Calculated properties

crystal & space group & functional & shear modulus G [GPa] & Young's modulus (Y) [GPa] & experiment \\
\hline
Ti4BN2 & Cmcm & DFT-r2SCAN & 148 & 365 & - \\
Ba8Zn7PtC8O24F16 & Pm & DFT-r2SCAN & 32 & 82 & - \\
Co4Pd3 & I4/mmm & DFT-r2SCAN & 83 & 218 & - \\
VTi5C3 & C2/m & DFT-r2SCAN & 67 & 172 & - \\
Ba3MgNb2O9 & P-3m1 & DFT-r2SCAN & 88 & 218 & - \\
CuLiTe & F-43m & r2SCAN+rVV10 & 36 & 89 & - \\
Gd4N2Se3 & C2/m & DFT-r2SCAN & 38 & 96 & - \\
Zn4Y8Ba5O21 & I4/m & DFT-r2SCAN & 61 & 159 & - \\
Al2In3Sr3 & Cmcm & DFT-r2SCAN & 28 & 68 & - \\
Ga2CuLa & Cmcm & DFT-r2SCAN & 47 & 119 & - \\
GaAg4 & I4/m & r2SCAN+rVV10 & 21 & 60 & - \\
In31FeTe16S32 & Cm & r2SCAN+rVV10 & 13 & 32 & - \\
Fe2Ni3 & Cmmm & DFT-r2SCAN & 94 & 244 & - \\
CaGeO3 (calcium metagermanate) & C2/c & DFT-r2SCAN & 42 & 107 & CaGeO3 (perovskite, Pnma): shear modulus 109 GPa (isotropic aggregate) \\
Ba3Ta4O12F2 & R-3m & DFT-r2SCAN & 96 & 237 & - \\
HgAlI4 & P-1 & r2SCAN+rVV10 & 7 & 17 & - \\